{"formula": "Cu2IrY2", "sg": "C2/m", "xc": "r2SCAN", "E_form [eV per atom]": -0.45}
{"formula": "ZnPt2Ti3", "sg": "Pmma", "xc": "r2SCAN", "electric field gradient Vzz at Zn [×10²¹ V/m²]": -1.64, "asymmetry parameter of the electric field gradient at Zn": 0.70, "absolute value of eQV_zz/h at the zinc nucleus [MHz]": 4.83, "highest nuclear quadrupole resonance frequency of zinc [MHz]": 1.34}
{"formula": "HfNb2Ru5B2", "sg": "Cmmm", "xc": "r2SCAN", "Hf-5d N(EF) per eV per Hf atom": 0.13, "Nb-4d N(EF) per eV per Nb atom": 0.35, "Ru-4d N(EF) per eV per Ru atom": 0.19, "B-2p N(EF) per eV per B atom": 0.089}
{"formula": "Tl2PuTa3O12", "sg": "R-3m", "xc": "r²SCAN+U", "per-atom electron population of the occupied Tl(6s) states": 1.9, "occupied Tl 6s band centre relative to the VBM [eV]": -3.12, "per-atom electron population of the occupied Tl(6p) states": 0.3, "occupied Tl 6p band centre relative to the VBM [eV]": -2.64, "per-atom electron population of the occupied Pu(6d) states": 1.6, "occupied Pu 6d band centre relative to the VBM [eV]": -3.75}
{"formula": "HgCaBaSb2", "sg": "Cmc21", "xc": "HSE06", "computed minimum vertical gap between the valence and conduction bands [eV]": 0.65, "computed band gap including spin-orbit coupling [eV]": 0.43, "computed minimum direct band gap with spin-orbit coupling [eV]": 0.45}
{"formula": "Cs2TlWCl6", "sg": "Fm-3m", "xc": "r²SCAN+U+rVV10", "modulus of the W atomic spin moment with SO coupling [μ_B]": 1.87}
{"formula": "PbSiF6", "sg": "R-3m", "xc": "r2SCAN", "avg. Bader vol. (Pb) [Å^3]": 19.4, "avg. Bader vol. (Si) [Å^3]": 2.3, "avg. Bader vol. (F) [Å^3]": 12.5}
{"formula": "PuCe4O10", "sg": "I4/mmm", "xc": "r2SCAN", "E_form [eV per atom]": -3.69}
{"formula": "LiAg3F4", "sg": "Pmn21", "xc": "r2SCAN", "Li–F nearest-neighbor distance [Å]": 1.83, "Ag–F nearest-neighbor distance [Å]": 2.27}
{"formula": "MnPd4Ag", "sg": "Pmmm", "xc": "r2SCAN", "Bader partial charge averaged over Mn sites [e]": 0.89, "Bader partial charge averaged over Pd sites [e]": -0.26, "Bader partial charge averaged over Ag sites [e]": 0.13}
{"formula": "Sb2OSe2", "sg": "Cmc21", "xc": "HSE06", "computed minimum vertical gap between the valence and conduction bands [eV]": 1.11, "computed band gap including spin-orbit coupling [eV]": 0.62, "computed minimum direct band gap with spin-orbit coupling [eV]": 0.87}
{"formula": "Ti6CTe", "sg": "R-3m", "xc": "r2SCAN", "per-atom electron population of the occupied Te(5p) states": 4.3, "occupied Te 5p band center relative to the Fermi level [eV]": -5.44}
{"formula": "NaCuZr2F11", "sg": "P-1", "xc": "r2SCAN", "E_form [eV per atom]": -3.48}
{"formula": "KPtPaSe3", "sg": "Cmcm", "xc": "r²SCAN+rVV10", "Bader partial charge averaged over K sites [e]": 0.81, "Bader partial charge averaged over Pt sites [e]": -0.47, "Bader partial charge averaged over Pa sites [e]": 2.07, "Bader partial charge averaged over Se sites [e]": -0.81}
{"formula": "Tl3OF", "sg": "P21/m", "xc": "r²SCAN+rVV10 shifted to the HSE06 gap", "refractive index in the long-wavelength limit": 2.66, "optical permittivity ε_opt": 7.09, "589 nm refractive index": 3.20, "birefringence Δn at long wavelengths": 0.270, "birefringence at 589 nm": 0.460, "optical absorption edge at 1 μm⁻¹ (direct transitions only) [eV]": 1.45}
{"formula": "Al4Sc3", "sg": "Immm", "xc": "r2SCAN", "computed electronic band gap [eV]": 0.00}